monoclinic Mn2GeO5 (space group Cc, monoclinic) was studied in r²SCAN+U+rVV10, where its magnetization M equals 1.00 μ_B/atom.
triclinic K5As2O4(N3)3 (space group P1, triclinic) was studied in r²SCAN+rVV10, where its magnetization M equals 0.00 μ_B/atom.
Within DFT (r2SCAN), tetragonal H4P4O12 (space group I-4, tetragonal) is found to have a magnetization M of 0.00 μ_B/atom.
Within DFT (r2SCAN), TaB3 (space group C2/m) is found to have a magnetization M of 0.00 μ_B/atom.
triclinic C3H3S2I (space group P-1, triclinic) was studied in HSE06+D3, where its magnetization M equals 0.00 μ_B/atom.
Within r²SCAN+rVV10, triclinic Te6Br2Cl2 (space group P-1, triclinic) is found to have a magnetization M of 0.00 μ_B/atom.
orthorhombic cesium nickel fluoride CsNiF4 (space group Pbam, orthorhombic) was studied in DFT (r2SCAN) (remark: the magnetic order is undecided), where its magnetization M equals 0.17 μ_B/atom.
Sr3Cu2Sc2O5S2 (space group I4/mmm) was studied in r²SCAN+rVV10, where its magnetization M equals 0.00 μ_B/atom.
Within HSEsol, tetragonal copper aluminum tin selenide CuAlSnSe4 (space group I-4, tetragonal) is found to have a magnetization M of 0.00 μ_B/atom.
Within r²SCAN+rVV10, tetragonal manganese iron germanide MnFeGe (space group P4/nmm, tetragonal) is found to have a magnetization M of 1.80 μ_B/atom.
Within DFT (r2SCAN), trigonal Th2H2Se (space group P-3m1, trigonal) is found to have a magnetization M of 0.00 μ_B/atom.
Within DFT (r2SCAN), cubic Hf3Ni3Bi4 intermetallic (space group I-43d, cubic) is found to have a magnetization M of 0.00 μ_B/atom.
Within DFT (r2SCAN), triclinic Mg3SiS4Br2 (space group P-1, triclinic) is found to have a magnetization M of 0.00 μ_B/atom.
rhombohedral Ni2AuSn4 intermetallic (space group R-3m, rhombohedral) was studied in DFT (r2SCAN), where its magnetization M equals 0.00 μ_B/atom.
orthorhombic YbGa intermetallic (space group Cmcm, orthorhombic) was studied in DFT (r2SCAN), where its magnetization M equals 0.00 μ_B/atom.
tetragonal calcium ruthenium arsenide CaRu2As2 (space group I4/mmm, tetragonal) was studied in r²SCAN+rVV10, where its magnetization M equals 0.00 μ_B/atom.
Within r²SCAN+rVV10, tetragonal mercury platinum iodide HgPt2I6 (space group I4/mcm, tetragonal) is found to have a magnetization M of 0.00 μ_B/atom.
hexagonal sodium diselenide (NaSe) (space group P63/mmc, hexagonal) was studied in DFT (r2SCAN), where its magnetization M equals 0.00 μ_B/atom.
monoclinic copper dichromate (CuCr2O7) (space group C2/c, monoclinic) was studied in r²SCAN+U (remark: the magnetic order is undecided), where its magnetization M equals 0.00 μ_B/atom.
triclinic Na2Ca3Si6O16 (space group P-1, triclinic) was studied in DFT (r2SCAN), where its magnetization M equals 0.00 μ_B/atom.
cubic manganese cobalt zinc carbide Mn6CoZnC2 (space group Fm-3m, cubic) was studied in DFT (r2SCAN), where its magnetization M equals 2.11 μ_B/atom.
rhombohedral aluminum fluoride (AlF3) (space group R-3m, rhombohedral) was studied in DFT (r2SCAN), where its magnetization M equals 0.00 μ_B/atom.
Nb2Co3Be12Ga2 (space group R-3m) was studied in DFT (r2SCAN), where its magnetization M equals 0.00 μ_B/atom.
Within r²SCAN+rVV10, tetragonal Mn3Ni2Be4Tl intermetallic (space group I4/mmm, tetragonal) is found to have a magnetization M of 0.00 μ_B/atom.